Computed values

Calculations on non-crystalline Si-B-O-N (cation ratio Si:B = 78:22, N/(N+O) = 0.78) with r2SCAN (remark: a learned potential made the glass) yield a low-frequency dielectric constant of 7.41. With r²SCAN with HSE06's shift, we obtain for non-crystalline InGeHfSnOx (In:Ge:Hf:Sn = 59:21:14:6) (remark: a learned potential made the glass) a refractive index n at λ = 633 nm of 2.031. With r2SCAN, we obtain for a-W–Ni (74 at.% W and 26 at.% Ni) (remark: a learned potential made the glass) a mass density of 16.95 g/cm3, an average coordination number of 12.6, an average bond length of 2.777 Å and a ΔE_f of 0.310 eV/atom. With r²SCAN with HSE06's shift, we obtain for non-crystalline indium hafnium oxide (Hf/(In+Hf) = 0.24) (remark: a learned potential made the glass) a refractive index n at λ = 633 nm of 2.087. Calculations on non-crystalline TiBiZrOx (Ti:Bi:Zr = 63:32:5) with r²SCAN with HSE06's shift (remark: a learned potential made the glass) yield a computed optical band gap (Tauc) of 3.72 eV and a refractive index n at λ = 633 nm of 2.439. With r2SCAN, we obtain for non-crystalline SiKPOx (Si:K:P = 59:30:11) (remark: a learned potential made the glass) a low-frequency dielectric constant of 5.29. Calculations on amorphous Zn56Ge30Al14 oxide with r²SCAN with HSE06's shift (remark: a learned potential made the glass) yield a refractive index n at λ = 633 nm of 1.852. Calculations on non-crystalline As–Sb–Se–S (15 at.% As, 40 at.% Sb, 33 at.% Se and 12 at.% S) with r2SCAN (remark: a learned potential made the glass) yield a low-frequency dielectric constant of 26.9. Calculations on amorphous Ti43Ge30Bi27 oxide with r²SCAN+rVV10 (remark: a learned potential made the glass) yield a mass density of 5.425 g/cm3, a tensile modulus of 73.5 GPa, a mean number of nearest neighbours around a cation of 5.18, an average bond length of 2.009 Å and a ΔE_f of -2.35 eV/atom. Calculations on non-crystalline Ge–Te–Se (5 at.% Ge, 50 at.% Te and 45 at.% Se) with r²SCAN+rVV10 (remark: a learned potential made the glass) yield a mass density of 5.105 g/cm3, a tensile modulus of 16.4 GPa, an average coordination number of 2.22, an average bond length of 2.603 Å and a ΔE_f of 0.0596 eV/atom. With HSE06, we obtain for non-crystalline Ge–Te (35 at.% Ge and 65 at.% Te) (remark: a learned potential made the glass) a computed bandgap without tail states of 1.21 eV. Calculations on amorphous La50Si26Al24 oxide with r2SCAN (remark: a learned potential made the glass) yield a formation energy E_f of -3.397 eV/atom. With r²SCAN+rVV10, we obtain for non-crystalline Si–As–Se (45 at.% Si, 25 at.% As and 30 at.% Se) (remark: a learned potential made the glass) a mass density of 3.552 g/cm3, a tensile modulus of 40.3 GPa, an average coordination number of 3.14, an average bond length of 2.359 Å and a ΔE_f of -0.103 eV/atom. With r²SCAN+rVV10, we obtain for non-crystalline SiBOx (Si:B = 53:47) (remark: a learned potential made the glass) a mass density of 2.016 g/cm3, a tensile modulus of 36.3 GPa, a mean number of nearest neighbours around a cation of 3.52, an average bond length of 1.518 Å and a ΔE_f of -2.78 eV/atom. With r²SCAN+rVV10, we obtain for non-crystalline AsSe (atomic ratio As:Se = 50:50) (remark: a learned potential made the glass) a mass density of 4.455 g/cm3, a tensile modulus of 16.9 GPa, an average coordination number of 2.50, an average bond length of 2.442 Å and a ΔE_f of -0.00904 eV/atom. Calculations on non-crystalline Ge–As–Se (18 at.% Ge, 26 at.% As and 56 at.% Se) with r2SCAN (remark: a learned potential made the glass) yield a low-frequency dielectric constant of 11.8. Calculations on non-crystalline Sb–Se (5 at.% Sb and 95 at.% Se) with r²SCAN with HSE06's shift (remark: a learned potential made the glass) yield a refractive index n at λ = 1550 nm of 2.723. Calculations on amorphous Si69La21Al10 oxide with r2SCAN (remark: a learned potential made the glass) yield a low-frequency dielectric constant of 7.95. With r²SCAN+rVV10, we obtain for non-crystalline As–Te–Se (5 at.% As, 28 at.% Te and 67 at.% Se) (remark: a learned potential made the glass) a mass density of 4.799 g/cm3, a tensile modulus of 14.7 GPa, an average coordination number of 2.14, an average bond length of 2.520 Å and a ΔE_f of 0.0892 eV/atom. With HSE06, we obtain for non-crystalline Ge–Si–S (40 at.% Ge, 15 at.% Si and 45 at.% S) (remark: a learned potential made the glass) a computed bandgap without tail states of 2.08 eV. With r²SCAN+rVV10, we obtain for non-crystalline LaHfBiOx (La:Hf:Bi = 50:38:12) (remark: a learned potential made the glass) a mass density of 7.636 g/cm3, a tensile modulus of 93.0 GPa, a mean number of nearest neighbours around a cation of 6.27, an average bond length of 2.320 Å and a ΔE_f of -3.47 eV/atom. With r2SCAN, we obtain for a-W–Ir–B (55 at.% W, 10 at.% Ir and 35 at.% B) (remark: a learned potential made the glass) a mass density of 16.41 g/cm3, an average coordination number of 11.4, an average bond length of 2.600 Å and a ΔE_f of 0.0325 eV/atom. Calculations on non-crystalline Ge–Si–Te (21 at.% Ge, 39 at.% Si and 40 at.% Te) with r²SCAN+rVV10 (remark: a learned potential made the glass) yield a mass density of 4.492 g/cm3, a tensile modulus of 43.7 GPa, an average coordination number of 3.21, an average bond length of 2.507 Å and a ΔE_f of 0.0879 eV/atom. Calculations on non-crystalline tantalum lanthanum oxide (La/(Ta+La) = 0.24) with r²SCAN with HSE06's shift (remark: a learned potential made the glass) yield a computed optical band gap (Tauc) of 4.74 eV and a refractive index n at λ = 633 nm of 2.104.